Simulation summary

Calculations on the non-symmetric 61° GB on (-5 5 -2)_1/(-1 1 1)_2 in the θ phase of CuAl2 with LAK + Landauer transport (remark: the same calculation in r2SCAN missed its lab check on pure metals' clean boundaries) yield a specific resistance (resistance × area) of 0.505 fΩ m², a mean electron reflection probability for incidence from the (-5 5 -2) grain of 31.0 %, a mean electron reflection probability for incidence from the (-1 1 1) grain of 33.0 % and a G/A (Landauer) of 0.6337 ×10¹⁵ S/m².
With r2SCAN with HSE06 band edges, we obtain for Sb_Li in ferroelectric lithium niobate (remark: an unsure finite-size correction; the host's gap is unsure) a transition level ε(+2/+4) measured from the VBM of 3.43 eV and a transition level ε(+2/+4) measured down from the CBM of 1.60 eV.
With HSE06 on r2SCAN geometries, we obtain for a Ga atom (neighbours O at 1.89, 1.90, 1.92, 2.04 and 2.07 Å; nearest metal Ga at 2.93 Å; 4.33 Å from the defect) at an O vacancy (charge +1; the missing O was bonded to 3 Ga; nearest metals Ga at 1.8 Å, Ga at 2.0 Å, Ga at 2.3 Å, Ga at 3.2 Å and Ga at 3.7 Å) in amorphous oxide of Ga and Zn in the atomic ratio 5:1 (remark: not checked against measurements; a learned potential made the glass; this method's Ga and In couplings were 30 to 70% too small in two measured radicals; the isotropic part lacks core polarization; this form is never the stable one in HSE06) a ⁶⁹Ga isotropic HFC constant of 59.1 MHz, a ⁶⁹Ga hyperfine tensor principal component with the smallest absolute value of 56.9 MHz, a ⁶⁹Ga hyperfine principal value (intermediate in magnitude) of 57.1 MHz and a largest-magnitude ⁶⁹Ga A-tensor principal component of 63.3 MHz.
Calculations on the gas-phase dissociative electron attachment e⁻ + BMeF2 → BMeF + F⁻ with B2GP-PLYP-D3(BJ)//ωB97X-D3(BJ) (remark: not checked against measurements) yield a 0 K thermochemical limit for the reaction of 3.99 eV.